Relaxed structures from a DFT study of these cases:
- an O vacancy with added N near the interface of Al2O3 on In0.5Ga0.5As(110)
- an O vacancy near the interface of Al2O3 on In0.5Ga0.5As(110)

They can include metastable forms and reference structures, such as a clean host or a free molecule. Learned potentials proposed many of the starting structures, and made any amorphous part.

A periodic cell (Al60As54Ga30H4In24NO89, charge +2, net moment 1 μB), relaxed in r2SCAN:
262
Lattice="11.849 0 0 0 12.4576 0 0.4713 -0.3127 30.4117" pbc="T T T"
As 1.671 4.137 0.15
As 1.624 8.235 0.236
As 7.365 8.278 0.201
As 1.649 12.444 0.316
As 7.819 4.158 0.434
Ga 3.104 6.204 0.507
Ga 9.072 1.917 0.653
Ga 8.902 6.472 0.681
Ga 8.946 10.042 0.746
As 7.733 12.29 0.81
Ga 2.776 2.105 0.875
Ga 2.729 10.304 0.855
H 8.545 12.31 2.09
In 0.236 4.136 2.357
In 6.135 4.177 2.512
In 0.29 8.224 2.5
In 6.069 8.218 2.485
In 0.185 12.37 2.502
As 10.496 2.039 2.64
As 4.479 2.124 2.637
As 4.447 6.172 2.607
As 10.451 6.205 2.585
As 4.412 10.258 2.647
As 10.466 10.252 2.662
In 5.855 12.397 2.706
As 1.715 4.12 4.584
As 7.688 4.11 4.644
As 7.659 8.241 4.603
As 1.757 12.402 4.636
Ga 9.019 2.017 4.661
Ga 3.089 2.06 4.702
Ga 3.143 6.157 4.683
Ga 9.061 6.189 4.662
As 1.754 8.219 4.708
Ga 3.086 10.306 4.731
Ga 9.022 10.31 4.673
As 7.627 12.394 4.682
In 0.154 -0.054 6.698
As 10.396 2.009 6.735
In 0.135 4.092 6.667
In 6.098 4.097 6.737
In 6.085 8.226 6.695
As 10.408 10.323 6.734
In 6.067 -0.059 6.778
As 4.48 2.029 6.769
As 4.48 6.158 6.761
As 10.4 6.169 6.768
In 0.152 8.239 6.794
As 4.484 10.303 6.774
As 1.758 -0.061 8.787
As 7.693 -0.061 8.841
Ga 3.094 2.039 8.815
Ga 9.062 2.008 8.82
As 1.716 4.095 8.779
As 7.702 4.079 8.838
Ga 3.09 6.158 8.793
Ga 9.057 6.166 8.848
As 7.697 8.233 8.786
Ga 3.099 10.309 8.814
Ga 9.049 10.313 8.783
As 1.722 8.238 8.954
As 4.509 6.131 10.813
In 6.088 8.21 10.834
As 4.532 10.31 10.83
In 0.185 -0.076 10.862
In 6.04 -0.01 10.861
As 4.44 2.042 10.915
As 10.437 1.997 10.91
In 0.175 4.074 10.888
In 6.115 4.063 10.917
As 10.402 10.324 10.874
As 10.406 6.134 10.99
In 11.963 8.229 11.079
Ga 8.9 10.34 12.805
As 7.618 0.002 12.942
Ga 3.239 6.07 12.88
As 7.645 8.212 12.943
Ga 3.292 10.315 12.926
As 1.814 12.318 12.937
Ga 3.108 1.991 13.004
Ga 9.063 2.001 12.967
As 1.762 4.084 12.987
As 7.716 4.07 13.031
Ga 9.034 6.185 13.056
As 1.944 8.214 13.177
In 11.91 -0.129 14.86
As 4.608 5.982 14.913
As 4.739 10.341 14.944
As 10.025 10.521 14.921
As 10.506 2.039 15.032
In 6.08 8.12 15.025
As 4.462 1.959 15.128
In 6.173 3.902 15.136
In 12.015 4.175 15.065
In 6.235 0.014 15.169
As 10.334 6.221 15.236
As 1.759 8.245 15.633
In 11.131 8.597 16.225
Ga 2.771 6.114 16.47
Ga 2.991 10.188 16.564
As 1.688 12.252 16.92
Ga 2.865 1.97 17.007
As 7.935 3.615 17.13
Ga 8.734 10.133 17.119
As 7.882 -0.041 17.213
Ga 8.909 5.841 17.163
As 7.467 7.898 17.223
As 1.526 4.153 17.3
Ga 9.782 1.727 17.405
H 3.229 9.443 18.003
N 10.431 9.751 18.076
O 3.323 6.677 18.206
H 7.08 3.625 18.379
O 10.932 2.847 18.523
O 10.547 0.47 18.898
O 3.388 1.461 18.878
O 9.929 5.524 18.936
Al 11.024 11.259 19.021
O 4.898 4.115 19.075
Al 11.332 4.475 19.242
Al 2.116 0.126 19.295
Al 3.689 5.343 19.33
Al 3.787 7.973 19.339
O 5.154 9.116 19.485
Al 7.003 8.476 19.605
O 8.046 9.908 19.569
Al 9.767 9.054 19.672
O 0.798 11.17 19.687
O 8.716 7.684 19.916
Al 11.203 1.787 19.99
Al 3.979 2.727 19.974
O 6.272 11.634 19.972
O 2.725 4.115 20.215
O 2.212 8.364 20.228
O 3.216 11.262 20.163
O 1.123 1.335 20.28
Al 6.175 4.062 20.328
Al 8.932 6.051 20.313
O 4.474 6.615 20.326
Al 4.887 10.655 20.33
O 5.901 2.334 20.367
O 0.644 5.678 20.393
O 7.274 5.429 20.494
Al 1.886 10.103 20.509
O 10.078 10.732 20.644
Al 6.309 0.715 20.746
O 11.272 8.508 20.657
Al 8.128 11.203 20.711
O 10.923 3.586 20.812
Al 0.771 7.383 20.911
O 8.054 0.545 21.048
O 6.626 7.992 21.342
Al 1.628 4.603 21.512
Al 5.814 6.383 21.505
O 10.65 1.141 21.646
O 3.536 2.155 21.653
Al 1.857 1.776 21.818
O 5.328 4.564 21.816
O 9.779 5.931 21.905
Al 11.161 9.951 21.924
O 5.229 0.413 22.046
O 1.186 9.961 22.12
O 4.977 10.212 22.077
Al 8.998 1.41 22.216
Al 10.171 4.204 22.293
O 7.759 10.493 22.334
O 1.126 3.188 22.532
Al 6.445 9.269 22.533
O 8.719 3.135 22.612
O 2.589 5.454 22.705
O 0.547 7.063 22.703
Al 11.453 0.414 23.049
O 1.403 0.484 22.962
Al 4.804 1.972 22.99
Al 10.606 7.156 23.015
O 5.125 6.635 23.095
O 10.4 8.885 23.138
O 11.005 11.233 23.244
Al 4.742 11.616 23.23
Al 4.298 5.046 23.312
O 8.923 0.437 23.689
O 11.124 4.399 23.744
Al 1.951 9.674 23.701
O 2.866 8.188 23.808
O 6.429 1.957 23.872
Al 1.947 6.627 23.923
Al 7.952 11.38 23.915
O 4.259 3.427 24.018
O 4.069 0.73 24.131
Al 7.563 3.296 24.119
O 3.206 10.888 24.123
O 6.134 8.735 24.155
O 6.254 11.683 24.158
O 11.156 1.562 24.346
Al 0.45 2.996 24.322
Al 4.509 7.666 24.378
Al 2.331 0.571 24.492
O 6.878 4.757 24.635
O 10.126 6.736 24.643
Al 10.698 10.035 24.567
O 3.596 6.035 24.893
O 0.675 9.691 24.883
O 8.847 10.265 24.925
O 2.054 2.245 24.954
Al 9.473 1.276 25.229
Al 5.985 0.638 25.285
O 8.799 2.924 25.344
Al 11.229 5.349 25.288
O 0.902 6.407 25.4
Al 3.686 2.814 25.571
O 12.08 3.845 25.879
Al 6.546 8.521 25.881
O 2.044 -0.199 26.036
O 7.718 0.468 25.951
Al 3.325 11.037 25.966
O 7.517 7.024 26.057
O 4.807 8.198 26.095
Al 9.266 7.05 26.176
O 5.002 1.815 26.322
Al 6.837 5.325 26.273
O 10.758 10.335 26.338
O 4.939 11.503 26.276
Al 3.772 5.629 26.635
O 2.982 4.006 26.731
O 10.189 5.662 26.778
O 2.509 9.72 26.802
Al 0.637 9.964 26.752
Al 8.976 10.116 26.769
O 10.081 1.43 26.871
O 7.128 9.838 26.898
O 5.364 5.463 27.071
Al 8.98 3.069 27.151
Al 1.174 6.837 27.153
Al 1.318 3.683 27.277
O 9.441 8.393 27.296
O 2.894 6.981 27.429
O 7.724 4.327 27.47
Al 3.731 8.581 27.495
O 12.14 8.298 27.584
Al 7.921 0.356 27.725
Al 5.756 10.756 27.674
Al 1.751 0.325 27.82
O 0.941 1.981 27.823
O 0.736 5.29 27.961
O 0.483 11.468 27.954
O 9.074 11.477 27.972
Al 4.952 1.234 28.08
O 3.391 0.552 28.233
Al 11.078 1.864 28.24
O 6.277 -0.101 28.282
O 8.033 2.008 28.265
O 10.398 3.516 28.317
Al 10.85 5.22 28.369
O 4.729 9.606 28.45
Al 10.659 8.27 28.634
Al 6.945 3.341 28.849
Al 10.716 11.492 28.798
O 5.419 2.597 29.018
O 10.509 6.621 29.367
O 10.69 0.722 29.507
O 10.582 9.827 29.507
H 4.655 5.911 29.78

A periodic cell (Al60As54Ga30H4In24NO89, charge +2, net moment 1 μB), relaxed in r2SCAN:
262
Lattice="11.849 0 0 0 12.4576 0 0.4713 -0.3127 30.4117" pbc="T T T"
As 1.644 4.08 0.17
As 7.375 8.238 0.198
As 1.606 8.181 0.256
As 1.613 12.37 0.345
As 7.831 4.102 0.405
Ga 3.082 6.145 0.517
Ga 9.091 1.869 0.631
Ga 8.91 6.427 0.673
Ga 8.949 10.019 0.736
As 7.737 12.256 0.814
Ga 2.728 2.033 0.888
Ga 2.712 10.249 0.881
H 8.531 12.277 2.106
In 0.219 4.088 2.375
In 6.128 4.123 2.482
In 0.27 8.178 2.514
In 6.068 8.169 2.478
In 0.167 12.316 2.53
As 10.482 1.99 2.647
As 4.46 2.077 2.632
As 4.442 6.123 2.607
As 10.435 6.157 2.597
As 4.408 10.206 2.658
As 10.445 10.204 2.676
In 5.841 12.354 2.702
As 1.703 4.079 4.598
As 7.662 4.067 4.636
As 7.636 8.197 4.614
Ga 3.078 2.019 4.705
Ga 8.995 1.975 4.66
Ga 3.133 6.115 4.685
Ga 9.037 6.146 4.666
As 1.741 8.177 4.718
Ga 3.076 10.264 4.739
Ga 8.995 10.267 4.678
As 1.748 12.361 4.652
As 7.602 12.352 4.693
As 10.372 1.973 6.739
In 0.113 4.056 6.673
In 6.074 4.062 6.732
In 6.06 8.189 6.706
As 10.383 10.287 6.739
In 0.129 12.367 6.696
As 4.457 1.994 6.783
As 4.455 6.122 6.775
As 10.378 6.133 6.773
In 0.13 8.203 6.795
As 4.462 10.267 6.79
In 6.045 12.364 6.794
As 1.729 -0.09 8.787
Ga 3.062 2.011 8.823
Ga 9.037 1.978 8.823
As 7.678 4.049 8.838
As 1.681 4.065 8.796
Ga 3.058 6.128 8.804
As 7.671 8.201 8.8
Ga 3.067 10.277 8.823
Ga 9.021 10.282 8.785
As 7.666 -0.089 8.865
Ga 9.031 6.135 8.85
As 1.687 8.208 8.967
In 11.99 -0.099 10.845
As 4.485 6.103 10.821
In 6.058 8.184 10.846
As 4.509 10.287 10.835
In 6.012 -0.03 10.889
As 4.41 2.022 10.924
As 10.396 1.976 10.929
In 6.087 4.035 10.911
In 11.989 4.054 10.906
As 10.357 10.3 10.885
As 10.359 6.109 11.007
In 11.923 8.204 11.09
Ga 8.828 10.331 12.797
Ga 3.238 6.057 12.9
Ga 3.283 10.29 12.933
As 1.818 12.304 12.889
As 7.543 -0.012 13.011
Ga 3.083 1.99 13.014
Ga 9.002 1.978 12.974
As 1.736 4.081 13.004
As 7.581 8.202 12.981
As 7.642 4.036 13.055
Ga 8.953 6.158 13.05
As 1.933 8.192 13.168
In 11.894 -0.102 14.755
As 10.037 10.511 14.866
As 10.455 2.02 15.031
As 4.598 5.987 14.952
As 4.683 10.342 14.986
In 11.961 4.162 15.063
In 6.067 8.141 15.117
As 4.37 1.928 15.184
In 6.113 3.878 15.191
As 10.236 6.167 15.229
In 6.186 0.004 15.288
As 1.736 8.204 15.615
In 11.093 8.523 16.073
Ga 2.75 6.103 16.497
Ga 2.919 10.143 16.582
As 1.578 12.198 16.93
Ga 8.829 10.236 17.044
Ga 2.764 2.054 17.061
As 7.928 3.683 17.147
Ga 8.86 5.931 17.227
As 1.426 4.19 17.317
As 7.507 8.058 17.309
As 7.819 -0.017 17.358
Ga 9.747 1.755 17.412
H 3.115 9.457 18.023
N 10.536 9.827 17.991
O 3.312 6.68 18.221
H 7.098 3.567 18.404
Al 11.475 11.403 18.414
O 10.828 2.902 18.561
O 10.657 0.464 18.765
O 3.345 1.556 18.842
O 4.962 4.17 19.05
O 9.923 5.698 18.99
Al 2.235 0.128 19.338
Al 11.262 4.534 19.295
Al 3.747 5.376 19.347
O 5.605 12.218 19.342
Al 3.782 7.984 19.355
O 5.103 9.123 19.396
Al 10.127 9.113 19.628
Al 6.946 8.667 19.695
O 0.809 11.15 19.693
Al 11.214 1.762 19.945
Al 4.07 2.76 19.946
O 8.768 8.04 19.927
O 7.209 10.338 20.084
Al 5.074 10.767 20.126
O 2.787 4.137 20.196
O 3.239 11.268 20.18
O 1.138 1.332 20.259
Al 6.249 4.165 20.312
Al 8.918 6.336 20.329
O 4.497 6.651 20.339
O 2.26 8.371 20.273
O 5.997 2.443 20.402
O 0.677 5.689 20.401
Al 6.295 0.742 20.536
O 7.304 5.587 20.451
Al 1.931 10.121 20.529
O 11.415 8.491 20.671
O 10.929 3.626 20.835
O 9.983 10.532 20.76
O 8.011 0.45 21.036
Al 0.876 7.367 20.962
Al 8.359 11.128 21.081
O 6.66 8.032 21.395
Al 1.677 4.617 21.482
Al 5.838 6.454 21.523
O 10.597 1.117 21.572
O 3.6 2.15 21.599
Al 1.919 1.794 21.769
O 5.391 4.634 21.799
O 9.774 6.034 21.898
O 5.082 10.302 21.941
O 5.368 0.45 21.982
Al 11.201 9.946 21.973
O 1.208 9.98 22.135
Al 8.94 1.406 22.182
Al 10.137 4.271 22.266
O 1.187 3.205 22.483
O 8.714 3.15 22.586
Al 6.508 9.383 22.551
O 2.622 5.475 22.685
O 0.586 7.067 22.736
O 7.873 10.539 22.653
Al 11.494 0.427 22.945
O 1.445 0.495 22.894
Al 4.893 1.975 22.925
O 5.141 6.656 23.113
Al 10.649 7.178 23.052
Al 4.771 11.647 23.095
O 10.466 8.897 23.202
Al 4.336 5.065 23.291
O 11.032 11.268 23.259
O 8.969 0.511 23.721
O 11.147 4.439 23.694
Al 1.962 9.689 23.706
O 2.878 8.204 23.827
O 6.452 1.949 23.893
Al 1.985 6.626 23.941
O 4.304 3.436 23.968
O 4.099 0.744 24.051
Al 7.576 3.28 24.112
O 3.222 10.91 24.076
O 11.269 1.616 24.232
Al 0.53 3.054 24.237
O 6.108 8.773 24.154
Al 7.909 11.53 24.229
O 6.164 11.655 24.157
Al 2.368 0.574 24.434
Al 4.531 7.7 24.374
O 6.918 4.752 24.629
Al 10.708 10.079 24.614
O 10.137 6.731 24.658
O 2.091 2.258 24.894
O 3.604 6.04 24.888
O 0.699 9.743 24.903
O 8.89 10.304 25.036
Al 9.711 1.401 25.114
Al 5.854 0.581 25.277
O 8.851 2.93 25.315
Al 11.241 5.351 25.273
O 0.919 6.402 25.407
Al 3.707 2.835 25.518
O 12.101 3.839 25.821
O 7.597 0.272 25.887
Al 6.557 8.531 25.87
Al 3.329 11.016 25.913
O 2.095 -0.171 26
O 7.53 7.029 26.046
O 4.824 8.184 26.108
Al 9.277 7.035 26.19
O 4.948 1.794 26.315
Al 6.856 5.327 26.26
O 4.911 11.504 26.311
O 10.793 10.283 26.417
Al 3.793 5.629 26.624
O 2.994 4.009 26.694
O 10.136 1.399 26.799
O 10.207 5.641 26.775
O 2.533 9.711 26.789
Al 0.671 9.938 26.773
Al 8.995 10.075 26.834
O 7.124 9.82 26.932
Al 8.994 3.055 27.114
O 5.382 5.437 27.06
Al 1.333 3.669 27.221
Al 1.195 6.808 27.161
O 9.45 8.351 27.341
O 7.749 4.317 27.449
O 2.912 6.966 27.439
Al 3.746 8.57 27.498
Al 7.884 0.299 27.65
O 12.174 8.269 27.607
Al 5.74 10.741 27.697
Al 1.778 0.333 27.764
O 0.955 1.978 27.777
O 0.751 5.249 27.947
O 0.526 11.476 27.942
O 9.077 11.475 27.981
Al 4.937 1.223 28.085
Al 11.097 1.839 28.203
O 8.025 1.964 28.153
O 6.262 -0.115 28.301
O 3.377 0.56 28.299
O 10.403 3.482 28.282
Al 10.865 5.187 28.362
O 4.722 9.588 28.479
Al 10.693 8.241 28.652
Al 6.966 3.308 28.803
Al 10.741 11.475 28.766
O 5.435 2.593 28.992
O 10.536 6.582 29.375
O 10.702 0.709 29.476
O 10.599 9.815 29.501
H 4.625 5.855 29.784

A periodic cell (Al60As54Ga30H4In24NO89, charge +1), relaxed in r2SCAN:
262
Lattice="11.849 0 0 0 12.4576 0 0.4713 -0.3127 30.4117" pbc="T T T"
As 1.554 4.022 0.18
As 1.541 8.139 0.229
As 7.341 8.215 0.164
As 7.807 4.088 0.401
As 1.505 12.301 0.377
Ga 3.001 6.088 0.512
Ga 9.066 1.857 0.621
Ga 8.883 6.408 0.648
Ga 8.907 10.012 0.709
As 7.691 12.247 0.796
Ga 2.604 1.961 0.92
Ga 2.634 10.196 0.905
H 8.461 12.261 2.1
In 0.129 4.048 2.393
In 6.003 8.123 2.446
In 6.046 4.073 2.455
In 0.187 8.138 2.477
As 4.363 2.03 2.625
As 4.364 6.078 2.592
As 10.352 6.122 2.597
In 0.065 12.265 2.564
As 10.398 1.95 2.671
As 4.34 10.161 2.655
As 10.349 10.155 2.682
In 5.764 12.318 2.691
As 1.599 4.029 4.61
As 7.548 4.01 4.627
As 7.518 8.141 4.614
Ga 8.888 1.926 4.684
Ga 2.972 1.964 4.712
Ga 3.04 6.062 4.678
Ga 8.923 6.091 4.657
As 1.652 8.129 4.657
Ga 2.983 10.217 4.736
Ga 8.877 10.212 4.682
As 1.639 12.307 4.674
As 7.494 12.305 4.698
In 5.949 3.994 6.73
In 11.839 3.995 6.69
In 5.933 8.131 6.718
In 11.842 8.146 6.691
As 10.242 10.229 6.742
In 11.846 12.307 6.719
As 4.324 1.934 6.79
As 10.235 1.916 6.782
As 4.335 6.055 6.776
As 10.243 6.07 6.753
As 4.347 10.22 6.789
In 5.925 12.315 6.808
Ga 2.915 1.934 8.838
As 1.535 3.992 8.822
Ga 2.92 6.062 8.809
Ga 8.872 6.066 8.83
As 1.558 8.146 8.8
As 7.511 8.139 8.822
Ga 2.935 10.217 8.821
Ga 8.867 10.224 8.804
As 1.57 12.3 8.817
Ga 8.87 1.913 8.882
As 7.51 3.986 8.854
As 7.502 12.301 8.906
As 4.269 1.924 10.925
In 5.89 3.976 10.93
In 11.795 3.978 10.924
As 4.291 6.051 10.869
As 10.196 6.054 10.934
In 5.897 8.117 10.897
In 11.799 8.135 10.875
As 4.321 10.204 10.871
As 10.19 10.223 10.884
In 11.807 12.294 10.882
As 10.186 1.9 11.022
In 5.865 12.319 10.974
Ga 2.956 6.059 12.932
Ga 2.97 10.154 12.919
Ga 8.715 10.261 12.87
As 1.637 12.258 12.915
Ga 2.933 1.931 13.01
As 1.568 3.991 12.998
Ga 8.789 6.048 12.989
As 1.548 8.125 12.95
As 7.437 8.127 13.022
Ga 8.756 1.895 13.099
As 7.415 3.98 13.092
As 7.335 12.316 13.163
In 11.758 12.228 14.834
In 11.632 8.228 14.9
As 10.02 10.285 14.887
As 4.268 6.055 15.036
As 10.197 6.051 15.014
As 4.27 10.118 15.026
In 11.847 4.028 15.09
As 4.232 1.924 15.175
As 10.299 1.884 15.159
In 5.926 8.087 15.187
In 5.879 3.964 15.254
In 5.784 12.243 15.381
Ga 2.483 6.383 16.703
Ga 2.608 9.893 16.805
As 1.548 12.213 16.939
Ga 2.652 2.077 17.052
As 7.917 3.785 17.14
Ga 8.869 10.113 17.084
Ga 8.993 6.028 17.171
As 0.926 8.174 17.157
As 1.354 4.225 17.328
As 7.503 8.011 17.348
Ga 9.767 1.979 17.585
As 7.315 12.24 17.581
H 3.433 9.615 18.166
N 10.387 10.153 18.168
O 3.481 6.731 18.285
H 7.283 3.854 18.515
Al 11.473 11.554 18.464
O 10.673 0.647 18.788
O 3.416 1.593 18.801
O 10.68 3.082 18.867
O 10.02 5.797 18.985
O 4.972 4.27 19.052
O 5.944 12.211 19.082
Al 11.469 4.736 19.244
Al 2.284 0.204 19.307
Al 3.898 8.079 19.377
O 5.259 9.182 19.437
Al 3.766 5.464 19.463
Al 10.204 9.262 19.69
O 0.901 11.298 19.728
Al 7.059 8.711 19.753
Al 4.106 2.84 19.879
Al 11.3 1.832 20.011
O 8.861 8.143 19.977
O 6.082 2.484 20.244
O 2.792 4.153 20.204
Al 6.316 4.229 20.242
O 0.927 5.952 20.248
O 7.243 10.408 20.225
Al 5.245 10.822 20.155
O 3.401 11.402 20.152
O 1.224 1.421 20.279
Al 9.013 6.422 20.321
O 2.421 8.542 20.33
Al 6.471 0.823 20.394
O 4.555 6.743 20.43
O 7.394 5.647 20.479
Al 2.062 10.269 20.538
O 11.513 8.648 20.726
O 11.548 3.982 20.937
Al 1.015 7.546 20.921
O 10.058 10.642 20.902
O 8.12 0.524 21.006
Al 8.446 11.215 21.173
Al 1.554 4.641 21.421
O 3.771 2.17 21.542
Al 5.93 6.486 21.544
O 6.77 8.061 21.456
O 10.611 1.321 21.618
O 5.468 0.348 21.742
O 5.444 4.651 21.743
Al 2.085 1.839 21.77
O 9.933 6.153 21.874
Al 11.315 10.053 22.024
O 5.126 10.278 21.965
O 1.321 10.103 22.149
Al 10.435 4.435 22.235
Al 8.806 1.585 22.259
O 9.032 3.381 22.52
O 1.41 3.201 22.571
Al 6.589 9.42 22.586
O 2.637 5.466 22.658
O 0.701 7.185 22.716
O 7.927 10.615 22.728
Al 5.126 2.016 22.772
O 1.561 0.525 22.863
Al 11.583 0.545 22.902
Al 10.774 7.293 23.048
Al 4.862 11.692 23.01
O 6.91 2.183 23.109
O 5.227 6.625 23.144
Al 4.363 5.045 23.221
O 10.582 9.003 23.265
O 11.145 11.39 23.311
O 11.392 4.549 23.687
Al 2.039 9.722 23.7
O 9.047 0.605 23.768
O 4.272 0.782 23.926
Al 7.796 3.485 23.922
Al 2.062 6.65 23.906
O 2.968 8.244 23.853
O 4.537 3.418 23.962
O 3.278 10.983 24.084
O 6.207 11.705 24.134
O 11.434 1.699 24.23
Al 0.732 3.099 24.245
O 6.17 8.791 24.182
Al 7.976 11.631 24.281
Al 2.521 0.548 24.385
Al 4.606 7.686 24.382
O 7.045 4.826 24.596
O 10.242 6.774 24.638
Al 10.796 10.191 24.647
O 2.253 2.231 24.906
O 3.649 6.032 24.873
O 0.807 9.829 24.938
Al 9.891 1.532 25.053
O 8.971 10.408 25.077
O 8.933 2.999 25.251
Al 11.373 5.399 25.269
O 1.017 6.46 25.414
Al 5.758 0.261 25.508
Al 3.842 2.825 25.486
O 12.233 3.867 25.825
O 7.526 0.223 25.918
Al 6.621 8.53 25.888
Al 3.322 10.949 25.916
O 2.221 -0.142 26.003
O 7.619 7.051 26.044
O 4.893 8.166 26.132
Al 6.947 5.354 26.231
Al 9.373 7.057 26.164
O 4.988 1.682 26.307
O 4.927 11.344 26.361
O 10.862 10.278 26.456
Al 3.866 5.617 26.599
O 3.107 3.98 26.691
O 10.179 1.443 26.761
O 10.309 5.666 26.752
O 2.587 9.67 26.847
Al 0.73 9.922 26.805
Al 9.061 10.085 26.85
O 5.463 5.429 27.015
O 7.183 9.811 26.97
Al 9.042 3.067 27.069
Al 1.436 3.67 27.235
Al 1.273 6.814 27.174
O 9.511 8.357 27.341
O 7.824 4.341 27.423
O 2.992 6.935 27.457
Al 3.82 8.528 27.532
O 12.229 8.261 27.624
Al 1.841 0.349 27.747
Al 7.914 0.304 27.652
O 1.006 1.979 27.764
Al 5.804 10.672 27.794
O 0.593 11.491 27.932
O 0.829 5.252 27.955
O 9.124 11.5 27.977
Al 4.967 1.237 28.137
O 8.053 1.979 28.104
Al 11.141 1.858 28.188
O 6.277 -0.129 28.305
O 10.441 3.496 28.261
Al 10.932 5.191 28.347
O 3.419 0.558 28.362
O 4.785 9.519 28.552
Al 10.741 8.235 28.663
Al 7.018 3.341 28.762
Al 10.798 11.483 28.762
O 5.478 2.646 28.943
O 10.558 6.57 29.37
O 10.723 0.723 29.451
O 10.619 9.821 29.495
H 4.533 5.785 29.766
